Calculated properties

r2SCAN+rVV10 run on freestanding HfO2 membrane with (-101) faces and 8 cation layers, derived from the monoclinic P21/c polymorph, clean surface (remark: not checked against measurements) finished: surface stress component parallel to the 5.18 Å lattice vector (positive = tensile) = -2.18 N/m, surface stress τ transverse to the 5.18 Å unit-cell edge (τ > 0 tensile) = 5.47 N/m, magnitude of the surface stress f_xy (x along the 5.18 Å cell edge) = 0.01 N/m